Simulation summary

We ran transition-state theory on HSE06-D3(BJ)//r2SCAN+rVV10 on (cyclopentadienyl)tris(dimethylamido)hafnium adsorbed on a full inhibitor layer of (dimethylamino)dimethyl(octyl)silane (bound by SiMe2(nOct)(NMe2) + H* → SiC10H23* + C2H7N; 2.8 per nm²) on a-SiO₂ (4.1 OH/nm²) (1.45 nm² supercell, gas pressure 10 Pa) (remark: not checked against measurements; one patch of a glass that a learned potential made; the slab has a lower form; with estimated vibrations) and found that its log10 of the equilibrium fractional coverage by the intact molecule, ignoring reactions (250 °C) is -5.7.
We ran transition-state theory on optB88-vdW//r2SCAN+rVV10 on MoF6 adsorbed on a full inhibitor layer of acetic acid (bound by AcOH → C2H3O* + O* + ½ H2; 3.9 per nm²) on pristine Mo(110) (1.54 nm² supercell, gas pressure 10 Pa) (remark: not checked against measurements; the adsorbed precursor is ionized, so this holds only at about one per cell; with estimated vibrations) and found that its log10 of the equilibrium fractional coverage by the intact molecule, ignoring reactions (400 °C) is -3.3.
We ran transition-state theory on r2SCAN+rVV10 on the reaction Ru(tmm)(CO)3 → Ru(tmm)(CO)2* + CO* (Ru(tmm)(CO)3 = tricarbonyl(trimethylenemethane)ruthenium) at a full inhibitor layer of isopropanol (bound by iPrOH → C3H7O* + ½ H2; 3.4 per nm²) on bare Cu(111) (1.48 nm² cell, gas at 10 Pa) (remark: not checked against measurements; from a constrained structure, not a true saddle; the inhibitors move aside, over an unknown barrier; the product can fall back, so it assumes a further step that takes 1 s; the top may be a constrained point on the way into the layer; with estimated vibrations) and found that its log10 of the net rate per site in s⁻¹, ignoring competing reactions (150 °C) is -16.8, its log10 of the net rate per site in s⁻¹, ignoring competing reactions (250 °C) is -16.1 and its log10 of the net rate per site in s⁻¹, ignoring competing reactions (350 °C) is -15.6.
We ran transition-state theory on r2SCAN+rVV10 on the reaction [C4H9S]* + MoO2(acac)2 → acac* + [C4H9S]MoO2(acac) (MoO2(acac)2 = bis(acetylacetonato)dioxomolybdenum) at a full inhibitor layer of butanethiol (bound by BuSH → C4H9S* + ½ H2; 5.6 per nm²) on clean TiN (100) facet (1.78 nm² supercell, gas pressure 10 Pa) (remark: not checked against measurements; from a constrained structure, not a true saddle; its electronic state is in doubt; the final products' energy is unknown; the reference layer relaxed to a lower form; with estimated vibrations) and found that its log10 of the net rate per site in s⁻¹, ignoring competing reactions (150 °C) is -72.6, its log10 of the net rate per site in s⁻¹, ignoring competing reactions (250 °C) is -59.8 and its log10 of the net rate per site in s⁻¹, ignoring competing reactions (350 °C) is -51.1.
When the reaction Mo(NtBu)2(NMe2)* + H2 → MoH(NtBu)(NHtBu)(NMe2)* on wurtzite CoO(0001) with 5.7 bridging OH per nm² (a model of cobalt's native oxide), carrying the product of O-H* + Mo(NtBu)2(NMe2)2 → O-Mo(NtBu)2(NMe2)* + HNMe2 (1.40 nm² supercell, gas pressure 10 Pa) is calculated with transition-state theory on r2SCAN+rVV10 (remark: not checked against measurements; the reference surface relaxed to a lower form), the Arrhenius activation energy of the reaction from the adsorbed state (250 °C) is 0.94 eV, the log10 of the prefactor of the reaction from the adsorbed state in s⁻¹ (250 °C) is 9.8, the log10 of the rate constant of the reaction from the adsorbed state in s⁻¹ (250 °C) is 0.7, the log10 of the reverse rate constant in s⁻¹ (250 °C) is 2.7 and the log10 of the forward rate per site in s⁻¹, ignoring the reverse reaction (250 °C) is -6.6.
We ran transition-state theory on r2SCAN+rVV10 on the reaction CoCp2 → C10H9Co* + H* (by C-H scission; CoCp2 = bis(cyclopentadienyl)cobalt) at a full inhibitor layer of butanethiol (bound by BuSH → C4H9S* + ½ H2; 5.7 per nm²) on pristine Ru(0001) (1.57 nm² supercell, gas pressure 10 Pa) (remark: not checked against measurements; a structure isn't fully relaxed; from a constrained structure, not a true saddle; the final products' energy is unknown; the inhibitors move aside, over an unknown barrier; with estimated vibrations) and found that its log10 of the net rate per site in s⁻¹, ignoring competing reactions (150 °C) is -49.7, its log10 of the net rate per site in s⁻¹, ignoring competing reactions (250 °C) is -40.3 and its log10 of the net rate per site in s⁻¹, ignoring competing reactions (350 °C) is -34.0.
When the reaction MoCl5 → MoCl4* + Cl* on W(110) with a (2×1) overlayer of 0.5 ML O in threefold hollow sites (surface cell area 1.13 nm²) is calculated with RPBE//r2SCAN+rVV10 (remark: not checked against measurements), the reaction energy (from the separated reactants to the adsorbed products) is -1.21 eV.
When the reaction O-H* + Hf(MeCp)2Me(OMe) → O-Hf(MeCp)2(OMe)* + CH4 (Hf(MeCp)2Me(OMe) = methoxo(methyl)bis(methylcyclopentadienyl)hafnium) at a full inhibitor layer of ethanol (bound by EtOH + OH* → C2H5O* + H2O; 5.9 per nm²) on a-HfO₂ (6.7 OH/nm²) (1.19 nm² supercell, gas pressure 10 Pa) is calculated with transition-state theory on r2SCAN+rVV10 (remark: not checked against measurements; a higher saddle may lie on the way; a surface atom is drawn up, over an unknown barrier; an unconfirmed saddle; one patch of a glass that a learned potential made; with estimated vibrations), the log10 of the prefactor of the reaction from the adsorbed state in s⁻¹ (250 °C) is 10.1 and the log10 of the rate constant of the reaction from the adsorbed state in s⁻¹ (250 °C) is -21.6.
We ran transition-state theory on rev-vdW-DF2//r2SCAN+rVV10 on the reaction [C2H5O]* + MoO2Cl2 → Cl* + [C2H5O]MoO2Cl at a full inhibitor layer of ethanol (bound by EtOH + OH* → C2H5O* + H2O; 3.4 per nm²) on amorphous MoO3 with 4.1 OH per nm² (a model of molybdenum's native oxide) (1.46 nm² cell, gas at 10 Pa) (remark: not checked against measurements; a structure isn't fully relaxed; from a constrained structure, not a true saddle; one patch of a glass that a learned potential made; with estimated vibrations) and found that its Arrhenius activation energy of the reaction from the adsorbed state (400 °C) is 0.47 eV, its log10 of the rate constant of the reaction from the adsorbed state in s⁻¹ (400 °C) is 9.7, its log10 of the reverse rate constant in s⁻¹ (400 °C) is 10.7 and its log10 of the reaction probability per collision (400 °C) is -3.8.
When the reaction Si-H* + PH2(tBu) → Si-PH(tBu)* + H2 (PH2(tBu) = (tert-butyl)phosphine) on Si₀.₅Ge₀.₅(100)-(2×1):H (1 H per dimer atom) (surface cell area 1.22 nm²) is calculated with HSE06-D3(BJ)//r2SCAN+rVV10 (remark: r2SCAN+rVV10 missed its lab check on barriers; one random arrangement of the alloy), the activation barrier (from the adsorbed state) is 1.83 eV and the transition-state energy (relative to the separated reactants) is 1.34 eV.
We ran transition-state theory on optB88-vdW//r2SCAN+rVV10 on tetrakis(dimethylamido)hafnium adsorbed on a full inhibitor layer of benzoic acid (bound by PhCOOH + NH2* → C7H5O2* + NH3; 4.3 per nm²) on non-crystalline Si₃N₄ with 4.3 surface NH₂ and 4.3 surface NH per square nanometer (surface cell area 1.16 nm²) (remark: not checked against measurements; one patch of a glass that a learned potential made; the slab has a lower form; with estimated vibrations) and found that its Arrhenius activation energy of molecular desorption (250 °C) is 0.89 eV, its log10 of the rate constant of molecular desorption in s⁻¹ (150 °C) is 8.5, its log10 of the rate constant of molecular desorption in s⁻¹ (250 °C) is 10.5 and its log10 of the rate constant of molecular desorption in s⁻¹ (350 °C) is 11.9.
We ran transition-state theory on r2SCAN+rVV10 on the reaction [C2H5O]* + MoCl5 → Cl* + [C2H5O]MoCl4 at a full inhibitor layer of ethanol (bound by EtOH + OH* → C2H5O* + H2O; 3.4 per nm²) on a-WO₃ surface (4.1 OH nm⁻²) representing the native oxide of tungsten (1.46 nm² supercell, gas pressure 10 Pa) (remark: not checked against measurements; a higher saddle may lie on the way; an unconfirmed saddle; one patch of a glass that a learned potential made; with estimated vibrations) and found that its log10 of the prefactor of the reaction from the adsorbed state in s⁻¹ (400 °C) is 13.2 and its log10 of the rate constant of the reaction from the adsorbed state in s⁻¹ (400 °C) is -1.7.